First-principles data

TiN: the TiN(001) surface with 1 Cl and 2 H added, and 1 N removed, structure 73d6cc
functional: DFT (r2SCAN)
energy from the start: -3.52 eV

PtPb3 [P63/mcm]
functional: DFT (r2SCAN)
formation energy: -0.14 eV/atom

LiBiMgCl₆ [No. 146]
functional: r2SCAN+rVV10
density: 3.45 g/cm³
energy above competing phases: 13 meV/atom
cohesive energy: 3.29 eV/atom

Y₂NiRhI [No. 187]
functional: r2SCAN+rVV10
theoretical band gap: 0.00 eV